First-principles data

orthorhombic Hf2MgN3 in Pnma, No. 62; r²SCAN, for the best-conducting or the mean polarisation; lowest plasmon energy (best-conducting or mean polarization) 2.38 eV
Li15MgCu8Sn8 in F-43m; r²SCAN, for the best-conducting or the mean polarisation; lowest plasmon energy (best-conducting or mean polarization) 2.08 eV